pre-reactive complex for the protonolysis reaction W(NH₂)F₅ + NH₃ → W(NH₂)₂F₄ + HF in the gas phase, calculated as a singlet by ωB97X-D3(BJ) → ΔS(298 K, 1 bar) relative to separated reactants -154.0 J/(mol K), Hirshfeld group charge Q of the atoms originating from the first reactant -0.28 e